First-principles data

Within r2SCAN+U shifted to the HSE06 gap, Li₄AlCr₃O₈ (lithium aluminum chromium oxide) in P2/m, monoclinic is found to have a n(0) of 1.94, an optical permittivity ε_opt of 3.75, a refractive index at a wavelength of 589 nm of 1.97, a long-wavelength birefringence of 0.125, a refractive-index anisotropy at 589 nm of 0.137 and an Abbe number Vd of 40.